| Crystal | Symmetry | Functional | Volume by a learned potential, on a structure that it relaxed and DFT didn't [Å³ per atom] | Formation energy by a learned potential, on a structure that it relaxed and DFT didn't [eV per atom] | Energy above rivals by a learned potential, on a structure that it relaxed and DFT didn't [meV per atom] |
|---|---|---|---|---|---|
| MgZr12InC6Te4 | P-6, hexagonal | a learned potential, on a structure that the potential relaxed and DFT didn't | 17.84 | -0.938 | 40 |